Calculated properties

r2SCAN+rVV10//rev-vdW-DF2 gives surface-bound cyclo[CH(SiI3)CHCHCHCH] on Si-terminated TiSi2(111) in the C54 structure (remark: the same calculation in rev-vdW-DF2 missed its lab check on binding energies) a ΔG_ads (harmonic approximation, 200 °C, 10 Pa) of 0.60 eV, a ΔG_ads (harmonic approximation, 300 °C, 10 Pa) of 0.92 eV and a ΔG_ads (harmonic approximation, 400 °C, 10 Pa) of 1.24 eV.